Simulation summary

According to PET-MAD-S 1.6 (machine-learned potential), NbW3C4 (Pm-3m) has a Voigt–Reuss–Hill shear modulus of 126.3 GPa, a polycrystalline Young's modulus (Hill) of 334.9 GPa and a Γ-point frequency of the computational cell's topmost phonon branch of 550.2 cm⁻¹. According to MACE-MPA-0 (machine-learned potential), ordered PtSi0.75Ge0.25 (Pm) has a Voigt–Reuss–Hill shear modulus of 60.95 GPa, a polycrystalline Young's modulus (Hill) of 164.5 GPa, a Γ-point frequency of the computational cell's topmost phonon branch of 364.4 cm⁻¹ and an energy of mixing ΔE_mix (reference states: PtSi and PtGe, both in space group Pnma) of 2.990 meV atom⁻¹. According to r²SCAN, ordered Si0.25Ge0.75C (P-43m) has a Voigt–Reuss–Hill shear modulus of 168.4 GPa, a polycrystalline Young's modulus (Hill) of 396.1 GPa, an energy of mixing ΔE_mix (reference states: SiC and GeC, both in space group F-43m) of 6.127 meV atom⁻¹, a ν (Hill average) of 0.176, an empirically estimated Vickers hardness of 25.43 GPa and a longitudinal wave speed cL in a polycrystal of 9.028 km s⁻¹. At the PET-MAD-S 1.6 (machine-learned potential) level, TiHfCN (P4/mmm) shows a Voigt–Reuss–Hill shear modulus of 173.7 GPa, a polycrystalline Young's modulus (Hill) of 415.5 GPa, an elastic modulus C11 of 458.2 GPa, an elastic modulus C12 of 174.5 GPa, an elastic modulus C13 of 70.92 GPa and an elastic modulus C33 of 504.8 GPa. At the PET-OMat-S (machine-learned potential) level, ZnNiIn4O8 (F-43m) shows a Voigt–Reuss–Hill shear modulus of 44.31 GPa, a polycrystalline Young's modulus (Hill) of 119.8 GPa, a Γ-point frequency of the computational cell's topmost phonon branch of 556.5 cm⁻¹ and an energy of mixing ΔE_mix (reference states: ZnIn2O4 and NiIn2O4, both in space group Fd-3m) of 0.199 meV atom⁻¹. At the PET-OMat-S (machine-learned potential) level, Cs4PBr (R-3m) shows a Voigt–Reuss–Hill shear modulus of 3.51 GPa, a polycrystalline Young's modulus (Hill) of 9.09 GPa, an elastic modulus C11 of 12.73 GPa, an elastic modulus C12 of 5.86 GPa, an elastic modulus C13 of 4.81 GPa and an elastic modulus C33 of 10.52 GPa. According to EAM (force field), Cu5Ag3 (I4/mmm) has a Voigt–Reuss–Hill shear modulus of 48.69 GPa, a polycrystalline Young's modulus (Hill) of 131.2 GPa, a Γ-point frequency of the computational cell's topmost phonon branch of 266.4 cm⁻¹, a ν (Hill average) of 0.347, a longitudinal wave speed cL in a polycrystal of 4.676 km s⁻¹ and a transverse sound velocity vt of the polycrystalline aggregate of 2.264 km s⁻¹. According to SevenNet-0 (machine-learned potential), H4Pb2CuO4Br2 (P4mm) has a Voigt–Reuss–Hill shear modulus of 9.94 GPa, a polycrystalline Young's modulus (Hill) of 26.58 GPa, an elastic modulus C11 of 56.00 GPa, an elastic modulus C12 of 20.45 GPa, an elastic modulus C13 of 14.80 GPa and an elastic modulus C33 of 38.57 GPa. According to GGA-PBE, Ge3Sn3N8 (P-6) has a Voigt–Reuss–Hill shear modulus of 51.84 GPa, a polycrystalline Young's modulus (Hill) of 132.9 GPa, an elastic modulus C11 of 162.8 GPa, an elastic modulus C12 of 81.19 GPa, an elastic modulus C13 of 40.76 GPa and an elastic modulus C33 of 269.1 GPa. At the MACE-MPA-0 (machine-learned potential) level, Zr2Ti2NbN5 (C2/m) shows a Voigt–Reuss–Hill shear modulus of 114.6 GPa, a polycrystalline Young's modulus (Hill) of 299.8 GPa, a ν (Hill average) of 0.308, a longitudinal wave speed cL in a polycrystal of 7.860 km s⁻¹, a transverse sound velocity vt of the polycrystalline aggregate of 4.143 km s⁻¹ and a θD from the mean sound velocity of 620.7 K. According to PET-OMAD-S (machine-learned potential), In3AlGa2Sb6 (C2) has a Voigt–Reuss–Hill shear modulus of 23.01 GPa, a polycrystalline Young's modulus (Hill) of 58.68 GPa, a Γ-point frequency of the computational cell's topmost phonon branch of 292.1 cm⁻¹, an energy of mixing ΔE_mix (reference states: InGaSb2 and InAlSb2, both in space group P-4m2) of 0.652 meV atom⁻¹, a ν (Hill average) of 0.275 and an empirically estimated Vickers hardness of 3.475 GPa. At the SevenNet-0 (machine-learned potential) level, BaTeO4 (barium tellurate) (I41/a) shows a Voigt–Reuss–Hill shear modulus of 19.56 GPa, a polycrystalline Young's modulus (Hill) of 52.14 GPa, an elastic modulus C11 of 80.66 GPa, an elastic modulus C12 of 48.30 GPa, an elastic modulus C13 of 37.40 GPa and an elastic modulus C33 of 66.47 GPa. According to GGA-PBEsol, ordered Si0.25Ge0.75 (P-4m2) has a Voigt–Reuss–Hill shear modulus of 52.43 GPa, a polycrystalline Young's modulus (Hill) of 127.7 GPa, a ΔE_mix vs. Fd-3m Si and Fd-3m Ge of 14.93 meV atom⁻¹, a ν (Hill average) of 0.218, a longitudinal wave speed cL in a polycrystal of 5.619 km s⁻¹ and a transverse sound velocity vt of the polycrystalline aggregate of 3.375 km s⁻¹. At the PET-OMat-S+D3(BJ) (machine-learned potential) level, CdHg2S3 (Cmc21) shows a Voigt–Reuss–Hill shear modulus of 15.13 GPa, a polycrystalline Young's modulus (Hill) of 41.66 GPa, a Γ-point frequency of the computational cell's topmost phonon branch of 288.3 cm⁻¹, an energy of mixing ΔE_mix (reference states: CdS and HgS, both in space group P63mc) of 2.473 meV atom⁻¹, a ν (Hill average) of 0.377 and a longitudinal wave speed cL in a polycrystal of 3.419 km s⁻¹. At the r²SCAN level, Li2TaNbO6 (R3) shows a Voigt–Reuss–Hill shear modulus of 79.44 GPa, a polycrystalline Young's modulus (Hill) of 196.7 GPa, an energy of mixing ΔE_mix (reference states: LiNbO3 and LiTaO3, both in space group R3c) of 1.969 meV atom⁻¹, a ν (Hill average) of 0.238, a longitudinal wave speed cL in a polycrystal of 6.182 km s⁻¹ and a transverse sound velocity vt of the polycrystalline aggregate of 3.625 km s⁻¹. At the PET-OMAD-S (machine-learned potential) level, Ta3Nb3P2N4 (P1) shows a Voigt–Reuss–Hill shear modulus of 130.4 GPa, a polycrystalline Young's modulus (Hill) of 334.5 GPa, a Γ-point frequency of the computational cell's topmost phonon branch of 529.3 cm⁻¹, an energy of mixing ΔE_mix (reference states: TaNbP2 and TaNbN2, both in space group C2) of 283.1 meV atom⁻¹, a ν (Hill average) of 0.282 and a longitudinal wave speed cL in a polycrystal of 6.414 km s⁻¹.